Compound & Space group & Functional & Average volume per atom [Å3/atom] \\
\hline
Sb3Te7 & I4/mmm & r2SCAN+rVV10 & 33.5 \\
IrSnO4 & P2/c & r2SCAN+rVV10 & 11.3 \\